monoclinic VMgP<sub>2</sub>O<sub>7</sub> [P2<sub>1</sub>/c, #14] / r²SCAN+U / largest spin moment within a sphere: 2.28 μB / best other order less best altermagnet: -4.7 meV per magnetic atom
monoclinic Fe-Ir compound FeIr<sub>5</sub> [P2/m, #10] / r²SCAN / largest spin moment within a sphere: 3.24 μB
monoclinic Fe<sub>2</sub>Zr<sub>2</sub>Ge<sub>2</sub>C [C2/m, #12] / r²SCAN / largest spin moment within a sphere: 2.25 μB
cubic Y-Co-Ru compound Y<sub>2</sub>CoRu [Fm-3m, #225] / r²SCAN / largest spin moment within a sphere: 1.57 μB
orthorhombic Zr-W-Mn compound ZrWMn [Imma, #74] / r²SCAN / largest spin moment within a sphere: 2.47 μB / best other order less best altermagnet: -232 meV per magnetic atom
Cs3KAg2F9 [P-3m1] / r²SCAN / largest spin moment within a sphere: 0.62 μB
monoclinic zirconium iron cobalt phosphide Zr<sub>4</sub>FeCoP<sub>2</sub> [Pm, #6] / r²SCAN / largest spin moment within a sphere: 2.10 μB
Sr2La3CoFe4O15 [R3m] / r²SCAN+U / largest spin moment within a sphere: 3.85 μB
rhombohedral bismuth iron oxide / r²SCAN+U / largest spin moment within a sphere: 3.89 μB / mean spin splitting in the top 1 eV of filled states: 0.052 eV / mean spin splitting in the bottom 1 eV of empty states: 0.010 eV / best other order less best altermagnet: 59 meV per magnetic atom [observed: ordered moment = 3.7 μB (perovskite, for Fe, neutron diffraction)]
TiNbMnFe [P4mm] / r²SCAN / largest spin moment within a sphere: 1.24 μB
CaLaCrTaO6 [Pc] / r²SCAN+U / largest spin moment within a sphere: 3.05 μB / best other order less best altermagnet: -4.3 meV per magnetic atom
La2Y3Mg2 [Cmmm] / r²SCAN / largest spin moment within a sphere: 0.28 μB
orthorhombic NiCu<sub>2</sub>SiS<sub>4</sub> [Fmm2, #42] / r²SCAN / largest spin moment within a sphere: 1.28 μB
tetragonal barium silver uranium sulfide BaAg<sub>2</sub>U<sub>2</sub>S<sub>7</sub> [I4/mmm, #139] / r²SCAN+rVV10 / largest spin moment within a sphere: 1.26 μB
CePuH2I4 [P-6m2] / r²SCAN+rVV10 / largest spin moment within a sphere: 4.45 μB
orthorhombic Mn-Pd-Pt compound Mn<sub>2</sub>Pd<sub>3</sub>Pt [Cmmm, #65] / r²SCAN / largest spin moment within a sphere: 4.14 μB
monoclinic bismuth iridium oxide Bi<sub>5</sub>Ir<sub>2</sub>O<sub>12</sub> [C2/m, #12] / r²SCAN / largest spin moment within a sphere: 0.25 μB
tetragonal francium nickel fluoride Fr<sub>2</sub>NiF<sub>4</sub> [I4/mmm, #139] / r²SCAN+U / largest spin moment within a sphere: 1.73 μB
orthorhombic calcium molybdenum oxide CaMo<sub>2</sub>O<sub>4</sub> [Cmcm, #63] / r²SCAN+U / largest spin moment within a sphere: 1.65 μB / best other order less best altermagnet: -131 meV per magnetic atom
rhombohedral barium manganese scandium oxide Ba<sub>4</sub>Mn<sub>3</sub>ScO<sub>12</sub> [R-3m, #166] / r²SCAN+U / largest spin moment within a sphere: 2.53 μB
CeGdO2I2 [P4mm] / r²SCAN+rVV10 / largest spin moment within a sphere: 6.86 μB
rhombohedral VMg<sub>2</sub>SbO<sub>6</sub> [R3, #146] / r²SCAN / largest spin moment within a sphere: 1.51 μB
monoclinic silver chromium vanadium sulfide Ag<sub>2</sub>CrV<sub>2</sub>S<sub>6</sub> [C2/m, #12] / r²SCAN / largest spin moment within a sphere: 2.52 μB
monoclinic Ca-Y compound CaY<sub>5</sub> [Cm, #8] / r²SCAN / largest spin moment within a sphere: 0.36 μB